First-principles data

Formula	Space group	Functional	Frohlich coupling (hole)	Frohlich coupling (electron)
wurtzite CdS	#186	r2SCAN meta-GGA	1.3	0.55
Lu2Si2O7	#12	r2SCAN meta-GGA	5.7	2.1